{"formula": "N3 Sn1 Ti4", "sg": "P6_3/mmc", "xc": "r²SCAN", "G-modulus [GPa]": 125, "Young's modulus E [GPa]": 313}
{"formula": "Cr1 O6 Sc3", "sg": "R-3", "xc": "r²SCAN+U", "G-modulus [GPa]": 87, "Young's modulus E [GPa]": 227}
{"formula": "Ga1 In1 Rh2", "sg": "P4/mmm", "xc": "r²SCAN", "G-modulus [GPa]": 75, "Young's modulus E [GPa]": 198}
{"formula": "Ba5 In5 O12", "sg": "P-1", "xc": "r²SCAN", "G-modulus [GPa]": 41, "Young's modulus E [GPa]": 108}
{"formula": "Ag24 Cu1 Sn7", "sg": "Imm2", "xc": "r²SCAN", "G-modulus [GPa]": 26, "Young's modulus E [GPa]": 71}
{"formula": "Hf3 O32 Sr24 W1", "sg": "P4/mmm", "xc": "r²SCAN", "G-modulus [GPa]": 58, "Young's modulus E [GPa]": 144}
{"formula": "Ca3 In8 Li3", "sg": "Immm", "xc": "r²SCAN+rVV10", "G-modulus [GPa]": 27, "Young's modulus E [GPa]": 66}
{"formula": "Tm3Mg2Al", "sg": "Cmmm", "xc": "r²SCAN", "G-modulus [GPa]": 36, "Young's modulus E [GPa]": 88}
{"formula": "Al3 Ca1 Mg1", "sg": "I-4m2", "xc": "r²SCAN", "G-modulus [GPa]": 41, "Young's modulus E [GPa]": 98}
{"formula": "B1 Ca3 N3", "sg": "P4/mmm", "xc": "r²SCAN+rVV10", "G-modulus [GPa]": 29, "Young's modulus E [GPa]": 79}
{"formula": "N16 Ti15 V1", "sg": "Im-3m", "xc": "r²SCAN", "G-modulus [GPa]": 202, "Young's modulus E [GPa]": 493}
{"formula": "Ag2 Eu1 Li1 P2", "sg": "P-3m1", "xc": "r²SCAN", "G-modulus [GPa]": 31, "Young's modulus E [GPa]": 80}
{"formula": "MgTi5N6", "sg": "C2/m", "xc": "GGA-PBEsol", "G-modulus [GPa]": 199, "Young's modulus E [GPa]": 482}
{"formula": "Hf1 Mo1 Tc1", "sg": "Cmcm", "xc": "r²SCAN", "G-modulus [GPa]": 111, "Young's modulus E [GPa]": 284}
{"formula": "As1 Ga1 Pd5", "sg": "P4/mmm", "xc": "r²SCAN", "G-modulus [GPa]": 65, "Young's modulus E [GPa]": 173}
{"formula": "ZrTi3N4", "sg": "Pm-3m", "xc": "r²SCAN", "G-modulus [GPa]": 184, "Young's modulus E [GPa]": 453}
{"formula": "Cr4Ni15Ga", "sg": "I4/m", "xc": "r²SCAN", "G-modulus [GPa]": 101, "Young's modulus E [GPa]": 259}
{"formula": "Bi1 Mg2 O4", "sg": "C2/m", "xc": "r²SCAN", "G-modulus [GPa]": 56, "Young's modulus E [GPa]": 146}
{"formula": "Mn1 O8 W2 Y1", "sg": "P2", "xc": "r²SCAN+U", "G-modulus [GPa]": 65, "Young's modulus E [GPa]": 169}
{"formula": "Cd1 Li2 O4 Si1", "sg": "Pnma", "xc": "r²SCAN", "G-modulus [GPa]": 43, "Young's modulus E [GPa]": 110}
{"formula": "Co1 Cu1 Ge2 Hf2", "sg": "Pmc2_1", "xc": "r²SCAN", "G-modulus [GPa]": 86, "Young's modulus E [GPa]": 217}
{"formula": "rhombohedral boron carbide", "measured": "shear modulus 190 GPa (300 K), Young's modulus 441 GPa (298 K)", "xc": "r²SCAN", "G-modulus [GPa]": 189, "Young's modulus E [GPa]": 446}
{"formula": "Nb1 Ni2 Se3", "sg": "P2_1/m", "xc": "GGA-PBEsol", "G-modulus [GPa]": 17, "Young's modulus E [GPa]": 43}
{"formula": "B1 Ge3 Hf5", "sg": "P6_3/mcm", "xc": "r²SCAN", "G-modulus [GPa]": 103, "Young's modulus E [GPa]": 250}